First-principles data

formula & space group & system & functional & remark & result \\
\hline
3C-SiC & F-43m & P on Si's site next to interstitial H, in its lowest form at each charge & r2SCAN & the pair may not be bound; not checked against measurements & transition level ε(0/+2) measured from the VBM 0.92 eV; pressure dependence of the (+2/0) level above EV, d(ET − EV)/dP -2 meV/GPa; ∂(E_CBM − ε(+2/0))/∂P -1 meV/GPa \\
Rh on Mo's site in free-standing monolayer 2H-MoSe2 & - & - & dielectric-dependent range-separated hybrid r²SCAN & a charge is only barely stable; such values missed their lab check & transition level ε(+1/+2) measured from the VBM 0.08 eV; transition level ε(+1/+2) measured down from the CBM 2.35 eV; absolute (+2/+1) transition level (vacuum level = 0) -5.90 eV \\
Cu atom dissolved interstitially in amorphous HfO2 & - & mean over cells' lowest sites & DD-PBE0 on r²SCAN geometries & not checked against measurements; a learned potential made the glass & transition level ε(+1/+2) measured from the VBM 2.52 eV \\
Mo_S in free-standing monolayer 2H-MoS2 under 2% biaxial compressive strain & - & - & r²SCAN+rVV10 + spin-orbit coupling & such values missed their lab check & transition level ε(0/+1) measured from the VBM 0.43 eV; transition level ε(0/+1) measured down from the CBM 1.49 eV; absolute (+1/0) transition level (vacuum level = 0) -5.60 eV; transition level ε(-1/0) measured from the VBM 1.42 eV; transition level ε(-1/0) measured down from the CBM 0.51 eV; absolute (0/-1) transition level (vacuum level = 0) -4.61 eV \\
free-standing monolayer h-BN hosting Ga at one B site beside one missing N atom & - & - & rev-vdW-DF2 & such values missed their lab check & transition level ε(0/+1) measured from the VBM 1.09 eV; absolute (+1/0) transition level (vacuum level = 0) -4.88 eV; transition level ε(-1/0) measured from the VBM 3.26 eV; absolute (0/-1) transition level (vacuum level = 0) -2.71 eV \\
one In interstitial in hydrogenated amorphous silicon carbide, a-SiC:H, at 42% H & - & mean over cells' lowest sites & r2SCAN & not checked against measurements; the glass is a bond-switching model & transition level ε(0/+1) measured from the VBM 1.53 eV \\
trigonal yttrium oxide fluoride & - & H interstitial & HSE06 & a lower state may be missing; the host's gap may be too narrow & transition level ε(-1/+1) measured from the VBM 4.00 eV; transition level ε(-1/+1) measured down from the CBM 2.63 eV \\
monoclinic hafnium dioxide & - & Te substitutional on O, on the O site with 4 Hf neighbours at a mean 2.20 Å, net spin 0 μB at charge +6 and 1 μB at charge +5 & HISS & it has rearranged away from the named sites; one charge is never the lowest (negative U); an unsure charge correction; this method missed its lab check & transition level ε(+5/+6) measured from the VBM 1.72 eV; transition level ε(+5/+6) measured down from the CBM 4.85 eV \\
alpha-aluminium oxide & R-3c & Mo interstitial & r²SCAN with HSE06 band edges & a lower state may be missing; less sure for a partly filled d or f shell; an unsure finite-size correction; the carriers may be the host's own; a charge may not be stable; the host's gap may be too narrow; the guest may have taken a host atom's site & transition level ε(+5/+6) measured from the VBM 0.90 eV; transition level ε(+5/+6) measured down from the CBM 7.21 eV \\
zinc-blende ZnSe & F-43m & interstitial B & G0W0 from r²SCAN + r²SCAN relaxation energies & a lower state may be missing; an unsure finite-size correction; the host's gap may be too narrow; not converged with the cell's size; not checked against measurements & transition level ε(+1/+3) measured from the VBM 1.02 eV \\
β-trisilicon tetranitride & P6_3/m & Si antisite on the N site next to the N vacancy, in its lowest form at each charge & r2SCAN & its two charges lie on unlike sites or axes; not checked against measurements & transition level ε(-2/0) measured from the VBM 2.97 eV; pressure dependence of the (0/-2) level above EV, d(ET − EV)/dP -3 meV/GPa; ∂(E_CBM − ε(0/-2))/∂P 18 meV/GPa \\
gamma-indium(II) selenide & - & Si interstitial & r²SCAN+rVV10 with HSE06 band edges & a lower state may be missing & transition level ε(0/+2) measured from the VBM 0.68 eV; transition level ε(0/+2) measured down from the CBM 0.47 eV \\
Cd_Sn defect in a free-standing 1T-SnS2 monolayer & - & - & rev-vdW-DF2 & the same atoms are lower as another defect; such values missed their lab check & transition level ε(+1/+2) measured from the VBM -0.53 eV; transition level ε(+1/+2) measured down from the CBM 2.02 eV; absolute (+2/+1) transition level (vacuum level = 0) -7.48 eV \\
Se on Sn's site in free-standing monolayer 1T-SnSe2 & - & - & r²SCAN+rVV10 + spin-orbit coupling & an unsure charge correction; such values missed their lab check & transition level ε(0/+2) measured from the VBM -0.41 eV; transition level ε(0/+2) measured down from the CBM 1.48 eV; absolute (+2/0) transition level (vacuum level = 0) -6.70 eV \\
monoclinic indium gallium zinc oxide (InGaZnO4) & P2/m & Re substitutional on Ga, with its cations ordered, net spin 2 μB at charge +2 and 3 μB at charge +1 & DD-r²SCAN & - & transition level ε(+1/+2) measured from the VBM 3.25 eV; transition level ε(+1/+2) measured down from the CBM 0.83 eV \\
zinc-blende aluminium antimonide & - & W interstitial & r²SCAN+rVV10 with HSE06 band edges & a lower state may be missing; spin-orbit coupling matters here, and is left out; less sure for a partly filled d or f shell & transition level ε(0/+1) measured from the VBM 0.64 eV; transition level ε(0/+1) measured down from the CBM 1.12 eV \\
HfZrO4 & Cmmm & interstitial Ta & G0W0 from r²SCAN + r²SCAN relaxation energies & a lower state may be missing; spin-orbit coupling matters here, and is left out; less sure for a partly filled d or f shell; a charge may not be stable; the host's gap may be too narrow; not converged with the cell's size; not checked against measurements & transition level ε(+2/+3) measured from the VBM 4.19 eV; transition level ε(+1/+2) measured from the VBM 4.15 eV; transition level ε(0/+1) measured from the VBM 4.31 eV \\
freestanding 1T-HfSe2 monolayer with one Hf adatom & - & - & dielectric-dependent range-separated hybrid r²SCAN & such values missed their lab check & transition level ε(-1/0) measured from the VBM 1.57 eV; transition level ε(-1/0) measured down from the CBM 0.48 eV; absolute (0/-1) transition level (vacuum level = 0) -4.92 eV \\
bixbyite In2O3 & Ia-3 & B on O's site & HSE06 + a hydrogenic model with r²SCAN's band mass & the host's gap may be too narrow & transition level ε(+2/+3) measured from the VBM 2.38 eV; transition level ε(+2/+3) measured down from the CBM 0.23 eV; transition level ε(+1/+2) measured from the VBM 2.51 eV; transition level ε(+1/+2) measured down from the CBM 0.10 eV; transition level ε(0/+1) measured from the VBM 2.58 eV; transition level ε(0/+1) measured down from the CBM 0.03 eV \\
zinc-blende SiGe & F-43m & B on Si's site next to a vacancy of Ge, an ordered alloy, net spin 1 μB at charge 0 and 0 μB at charge -1 & DD-r²SCAN & the same atoms are lower as another defect; the spin is unsure & transition level ε(-1/0) measured from the VBM 0.48 eV; transition level ε(-1/0) measured down from the CBM 0.62 eV \\
2H-tungsten disulphide & - & Sn substitutional on S & DD-RSH-CAM & a charge may not be stable & transition level ε(0/+1) measured from the VBM 0.01 eV; transition level ε(0/+1) measured down from the CBM 1.60 eV \\
Si2ON2 & Cmc21 & P on Si's site & G0W0 from r²SCAN + r²SCAN relaxation energies & the host's gap may be too narrow; not converged with the cell's size; not checked against measurements & transition level ε(-1/+1) measured from the VBM 5.26 eV \\
wurtzite zinc(II) oxide & P6_3mc & P substitutional on O & r²SCAN with HSE06 band edges & an unsure finite-size correction; the host's gap may be too narrow; this method missed its lab check & transition level ε(0/+4) measured from the VBM 1.25 eV; transition level ε(0/+4) measured down from the CBM 1.29 eV \\
diamond (carbon) & - & B-vacancy complex, in its lowest form at each charge & r2SCAN & - & transition level ε(-1/0) measured from the VBM 1.39 eV; pressure dependence of the (0/-1) level above EV, d(ET − EV)/dP -2 meV/GPa; ∂(E_CBM − ε(0/-1))/∂P 7 meV/GPa \\
Ge on S's site in free-standing monolayer GeS (puckered) & - & - & dielectric-dependent range-separated hybrid r²SCAN & the defect holds the carrier little better than the perfect sheet does; an unsure charge correction; such values missed their lab check & transition level ε(+1/+2) measured from the VBM -0.25 eV; transition level ε(+1/+2) measured down from the CBM 3.71 eV; absolute (+2/+1) transition level (vacuum level = 0) -6.39 eV \\
an adatom of Pd on free-standing monolayer 1T-PtSe2 & - & - & r²SCAN+rVV10 + spin-orbit coupling & such values missed their lab check & transition level ε(0/+1) measured from the VBM -0.10 eV; transition level ε(0/+1) measured down from the CBM 1.50 eV; absolute (+1/0) transition level (vacuum level = 0) -5.86 eV; transition level ε(-1/0) measured from the VBM 1.55 eV; transition level ε(-1/0) measured down from the CBM -0.16 eV; absolute (0/-1) transition level (vacuum level = 0) -4.20 eV \\
cubic Sc2O3 & Ia-3 & Zr on Sc's site, in its lowest form at each charge & HSE06 & not checked against measurements & transition level ε(-1/+1) measured from the VBM 5.22 eV; pressure dependence of the (+1/-1) level above EV, d(ET − EV)/dP 14 meV/GPa; ∂(E_CBM − ε(+1/-1))/∂P -6 meV/GPa \\
alpha-quartz silicon dioxide & - & Bi substitutional on Si, net spin 1 μB at charge 0 and 0 μB at charge -1 & DD-r²SCAN & - & transition level ε(-1/0) measured from the VBM 4.86 eV; transition level ε(-1/0) measured down from the CBM 5.72 eV \\
Ru atom dissolved interstitially in amorphous MgSiO3 & - & mean over cells' lowest sites & DD-PBE0 on r²SCAN geometries & not checked against measurements; a learned potential made the glass & transition level ε(+3/+4) measured from the VBM 1.60 eV; transition level ε(+2/+3) measured from the VBM 3.20 eV; transition level ε(+1/+2) measured from the VBM 3.73 eV; transition level ε(0/+1) measured from the VBM 5.43 eV; transition level ε(-1/0) measured from the VBM 5.44 eV \\
hexagonal lanthanum(III) oxide & P-3m1 & Ag substitutional on La & DD-RSH-CAM & less sure for a partly filled d or f shell; r2SCAN misplaces the host's 4f levels; the host's gap may be too wide & transition level ε(+1/+2) measured from the VBM 1.98 eV; transition level ε(+1/+2) measured down from the CBM 4.30 eV; transition level ε(-2/+1) measured from the VBM 2.12 eV; transition level ε(-2/+1) measured down from the CBM 4.17 eV; transition level ε(-4/-2) measured from the VBM 5.69 eV; transition level ε(-4/-2) measured down from the CBM 0.59 eV \\
zinc-blende BP & F-43m & interstitial N & G0W0 from r²SCAN + r²SCAN relaxation energies & a lower state may be missing; not converged with the cell's size; not checked against measurements & transition level ε(-1/+1) measured from the VBM 1.30 eV \\
orthorhombic zirconium oxide (ZrO2) & Pca2_1 & As substitutional on O, on the 4a site with 3 Zr + 1 O neighbours at a mean 2.23 Å & r²SCAN with HSE06 band edges & a charge may not be stable; the host's gap may be too narrow; this method missed its lab check & transition level ε(0/+1) measured from the VBM 3.14 eV; transition level ε(0/+1) measured down from the CBM 2.36 eV; transition level ε(-1/0) measured from the VBM 3.24 eV; transition level ε(-1/0) measured down from the CBM 2.26 eV \\